Task: estimate the r²SCAN result for SrCaSc4O8 in F-43m.
Answer: electron band mass 0.89 m₀

Task: estimate the r²SCAN result for orthorhombic Ba₃CdO₄ in Cmmm, no. 65.
Answer: electron band mass 0.35 m₀

Q: What does r²SCAN give for tetragonal Sr₂F₂ClBr in P4mm, no. 99?
A: The electron band mass is 0.53 m₀.

Task: estimate the TASK result for rhombohedral LuLiSTe in R3̄m, no. 166 (remark: doubtful).
Answer: electron band mass 1.02 m₀

Task: estimate the GGA-PBEsol result for hexagonal ScTlSSe in P6̄m2, no. 187 (remark: doubtful).
Answer: electron band mass 1.05 m₀

Q: What does LAK give for Sn3SiO8 in R-3?
A: The electron band mass is 0.23 m₀.

Task: estimate the HSE result for rhombohedral Ca₄N₂HI in R3̄m, no. 166.
Answer: electron band mass 0.72 m₀

Q: What does LMBJ give for trigonal KMgBiCl₆ in P312, no. 149 (remark: doubtful)?
A: The electron band mass is 2.67 m₀.

Q: What does rSCAN give for CsAuS3 in C2/c (remark: doubtful)?
A: The electron band mass is 1.02 m₀.

Q: What does HSEsol give for KLa2RuO6 in C2/m (remark: not the ground state)?
A: The electron band mass is 1.06 m₀.

Task: estimate the mBEEF result for RaTe3 in P-421m.
Answer: electron band mass 0.59 m₀

Q: What does TASK give for monoclinic HgZn₃SSe₃ in Cm, no. 8?
A: The electron band mass is 0.16 m₀.